wurtzite AlN (P63mc), Zr on Al's site next to a vacancy of Al, charge 0, spin 1, about Cs symmetry, nucleus: N with 4 Al at 1.89 to 1.90 Å, 2.89 Å from the atom with the most spin, mean of 2 alike by HSE -> smallest-magnitude principal value of the ¹⁴N hyperfine tensor 0.96 MHz, intermediate-magnitude principal value of the ¹⁴N hyperfine tensor 0.97 MHz, largest-magnitude principal value of the ¹⁴N hyperfine tensor 4.30 MHz, core-polarization contribution to the ¹⁴N isotropic hyperfine coupling constant -1.01 MHz